Formula & Space group & Method & Result \\
\hline
Ag1 O3 Se1 & No. 11 & LDA & me* 2.88 m0 \\
Al1 Hf4 Pb1 & No. 97 & PBEsol & average volume per atom 21.1 Å^3/atom \\